Calculated properties

Q: What does r²SCAN give for the Mn2ZnSe4 (100) surface (Fd-3m, #227) (terminated by half a plane of Zn, with 2 Se beneath)?
A: The mean E_surf is 0.45 J/m^2 and the mean surface stress (fxx + fyy)/2 (tension positive) is 1.6 N/m.

Task: estimate the r²SCAN result for the Al2GaAgSc4 (10-11) surface (R-3m, #166) (terminated by half a plane of Al, with Sc and Ga beneath and, on the other side, terminated by half a plane of Al, with Sc and Ag beneath).
Answer: mean E_surf 1.50 J/m^2 and mean surface stress (fxx + fyy)/2 (tension positive) 1.1 N/m

Task: estimate the r²SCAN result for the Pt12Si5 (100) surface (I4/m, #87) (Si-terminated, with Pt beneath and, on the other side, Pt-terminated, with Si beneath).
Answer: mean E_surf 1.58 J/m^2 and mean surface stress (fxx + fyy)/2 (tension positive) 2.6 N/m

Q: What does r²SCAN give for the L10 ZnNi (100) surface (Ni-terminated, with Zn beneath and, on the other side, Zn-terminated, with Ni beneath)?
A: The mean E_surf is 2.12 J/m^2 and the mean surface stress (fxx + fyy)/2 (tension positive) is 1.0 N/m.

Q: What does r2SCAN+rVV10 give for the Bi10Se3 (0001) surface (R-3m, #166) (Se-terminated, with Bi beneath and, on the other side, Bi-terminated, with Bi, Bi, Bi, Bi, Bi and Bi beneath)?
A: The mean E_surf is 0.26 J/m^2 and the mean surface stress (fxx + fyy)/2 (tension positive) is 0.7 N/m.

Q: What does r²SCAN give for the Si2BP (001) surface (I-42d, #122) (terminated by 2 Si, with BP beneath and, on the other side, BP-terminated, with 2 Si beneath)?
A: The mean E_surf is 1.81 J/m^2, the depth of empty surface states below the conduction band minimum is 0.44 eV and the mean surface stress (fxx + fyy)/2 (tension positive) is 1.6 N/m.

Task: estimate the r²SCAN result for the Sc3CS2 (011) surface (Immm, #71) (terminated by half a plane of S, with Sc beneath).
Answer: mean E_surf 1.25 J/m^2 and mean surface stress (fxx + fyy)/2 (tension positive) 1.1 N/m

Q: What does r²SCAN give for the (10-11) surface of RuNb3S6 (P6322) (ending in S over S, Nb, S, S, Nb, S, S, Nb, S and Ru and, on the other side, ending in Nb over S, S, Nb, S and Ru)?
A: The mean E_surf is 1.51 J/m^2 and the mean surface stress (fxx + fyy)/2 (tension positive) is 0.9 N/m.

Q: What does r²SCAN give for the Ga3Zn4MgLa2 (100) surface (P-4m2, #115) (LaZn2Ga2-terminated, with LaMgZn2Ga beneath and, on the other side, LaMgZn2Ga-terminated, with LaZn2Ga2 beneath)?
A: The mean E_surf is 1.25 J/m^2 and the mean surface stress (fxx + fyy)/2 (tension positive) is 1.2 N/m.

Q: What does r²SCAN give for the Cu4Nd3Ge4 (001) surface (Immm, #71) (terminated by half a plane of Nd, with 2 Cu beneath and, on the other side, terminated by half a plane of Nd, with NdGe2 beneath)?
A: The mean E_surf is 1.38 J/m^2 and the mean surface stress (fxx + fyy)/2 (tension positive) is 0.9 N/m.

Task: estimate the r²SCAN result for the Al8Cu4Er (110) surface (I4/mmm, #139) (terminated by 2 Al, with 2 Al and 2 Cu beneath and, on the other side, ErCu2-terminated, with 2 Al beneath).
Answer: mean E_surf 1.50 J/m^2 and mean surface stress (fxx + fyy)/2 (tension positive) 1.6 N/m

Q: What does r²SCAN give for the zinc orthotitanate (001) surface (Imma, #74) (Zn-terminated, with 2 O beneath and, on the other side, Ti2O4-terminated, with Zn beneath)?
A: The mean E_surf is 1.10 J/m^2 and the mean surface stress (fxx + fyy)/2 (tension positive) is 0.6 N/m.